DFT results

Compound; Space group; Case; Theory; Remark; Result
zircon-type LaVO4; -; biaxial ε∥ = -1%, (100) plane; PET-OMat-S (machine-learned potential); -; "total energy per atom referenced to zero strain 2.600 meV/atom; mean in-plane normal stress in the tension-positive convention -2.740 GPa"
Nb7MoN8; Pmm2; -1.6% biaxial strain in the (010) plane; PET-OMat-S (machine-learned potential); -; "total energy per atom referenced to zero strain 11.84 meV/atom; mean in-plane normal stress in the tension-positive convention -11.09 GPa"
MnNbSi2; P21; +1.6% uniaxial strain along [010]; MACE-MPA-0 (machine-learned potential); -; "total energy per atom referenced to zero strain 2.671 meV/atom; uniaxial stress (tension positive) 3.686 GPa"
D019 YAl3; P63/mmc; -1.2% biaxial strain in the (0001) plane; r²SCAN; doubtful; total energy per atom referenced to zero strain 3.046 meV/atom